With r²SCAN+rVV10, we obtain for a SnSSe-on-SnS2 heterobilayer at a fractional upper-layer shift of 5/6 of the long unit-cell diagonal from the AbC CbA registry, SnSSe ordered Se-Sn-S bottom to top (commensurate cell strained to a common lattice, A/B/C lettering from the lowest plane up, upper case for anions, AbC AcB at a shift of 1/3) (remark: not checked against measurements) a stacking energy ΔE_stack relative to the AbC AcB registry of 48.49 meV per unit cell, a spacing of the atomic planes bounding the van der Waals gap of 3.547 Å and a ΔV (top vacuum − bottom vacuum) of -298.6 mV.
With rev-vdW-DF2, we obtain for CH3C(CH2)CH2 adsorbed on Al/Cu-terminated θ-CuAl2(101) (remark: this method missed its lab check; the surface itself rearranges) an E_f (vs. CH4(g), H2(g)) of 3.06 eV.